DFT results

Crystal  Symmetry  System  experiment  Functional  a [Å]  Length of lattice vector c [Å]  D<sub>calc</sub> [g/cm^3]  Average nearest-neighbor distance [Å]  d<sub>min</sub>(Al–first shell) [Å]  Distance from Al to its farthest first-shell neighbor [Å]
Al5C3N  P63mc  -2% biaxial strain in the (0001) plane  unstrained Al5C3N (P63mc): density = 3.039 g/cm³ (X-ray density, X-ray diffraction); unstrained Al5C3N (hexagonal, P63mc): a = 3.287, c = 21.634 Å  DFT-r2SCAN  3.223  21.82  3.128  1.907  1.840  2.162